Computed values

β-AlIn0.25Ga0.75O3/β-Ga2O3 on β-Al0.75Ga1.25O3(010) by a dielectric-dependent hybrid+SOC (remark: this method failed a lab check: barrier for holes) => valence band lineup (β-AlIn₀.₂₅Ga₀.₇₅O₃ measured from β-Ga₂O₃) -0.017 eV
Zn(0001)/Pb-terminated PbTiO₃(100) interface by r2SCAN+rVV10 => interfacial spacing d 2.81 Å
TiSb₂(110) on SiO₂(101) [I4̄2d] by r2SCAN+rVV10 with HSE06 band edges (remark: this method failed a lab check: a barrier's change between two metals on one substrate) => n-type barrier height 2.67 eV, p-type barrier height 5.16 eV
WS₂ monolayer covered by YScO₃(100) by r2SCAN+rVV10 (remark: an idealized interface; this method failed its lab check) => frozen-ion inverse interfacial capacitance 6.3 m²/F, ΔEOT (frozen ions) 2.2 Å
substitutional In on the Si site at the NiSi(100)/Si(111) interface, sheet concentration of 1.3×10¹⁴ atoms/cm² by HSE06 (remark: an idealized interface; the same calculation in r2SCAN failed its lab check) => n-type Schottky barrier height 0.48 eV, barrier height for hole injection from the contact 0.67 eV
rhombohedral Al₂O₃(011̄2)/TeO₂(100) junction by r2SCAN+rVV10 with HSE06 band edges => valence band lineup (Al₂O₃ measured from TeO₂) -1.09 eV, conduction band lineup (Al₂O₃ measured from TeO₂) 2.98 eV
AlGaN₂(010) [wurtzite (10-10)]/ZnF₂(110) junction by r2SCAN+rVV10 with HSE06 band edges => valence band lineup (AlGaN₂ measured from ZnF₂) 2.29 eV, conduction band lineup (AlGaN₂ measured from ZnF₂) 0.52 eV
Pm-3m HoHg(110) on P-6m2 InSe(0001) by r2SCAN+rVV10 => smallest cross-interface atomic separation 2.70 Å, dipole-induced potential shift at the interface -1.59 eV